| formula | system | functional | remark | result |
|---|---|---|---|---|
| 4H-SiC | carbon–silicon divacancy, 4H polytype, -2 charge state, Si site with 4 C neighbors at 1.88–1.89 Å and C site with 4 Si neighbors at 1.88–1.90 Å | DFT (r2SCAN) | such values missed their lab check | C 1s binding energy shift from the defect-free crystal in the initial-state approximation, for one atom 2.5 Å from the defect centre (lower value of 2 site types at this distance) -2.35 eV; mean C 1s BE shift vs. defect-free bulk in the initial-state approximation (2 atoms 2.5 Å from the defect centre, higher-valued of 2 groups at this distance) -2.25 eV; defect-induced change in the 1s binding energy of one carbon atom 3.2 Å from the center of the defect (initial-state model, relative to the perfect crystal) -0.40 eV |
| diamond (C) | complex formed by germanium at a substitutional site and a hydrogen interstitial, charge state +1 | DFT (r2SCAN) | such values missed their lab check | defect-induced change in the 1s binding energy of one carbon atom 1.4 Å from the center of the defect (initial-state model, relative to the perfect crystal) 0.12 eV; defect-induced change in the 1s binding energy of one carbon atom 1.6 Å from the center of the defect (initial-state model, relative to the perfect crystal) 2.19 eV; defect-induced change in the 1s binding energy of one carbon atom 1.8 Å from the center of the defect (initial-state model, relative to the perfect crystal) -0.10 eV; defect-induced change in the 1s binding energy of one carbon atom 1.9 Å from the center of the defect (initial-state model, relative to the perfect crystal) 1.22 eV; defect-induced change in the 1s binding energy of one carbon atom 2.0 Å from the center of the defect (initial-state model, relative to the perfect crystal) 2.02 eV; initial-state ΔBE(C 1s) w.r.t. perfect crystal (one atom at r = 2.2 Å from defect center, 3rd highest value of 3 site types at this r) -0.32 eV |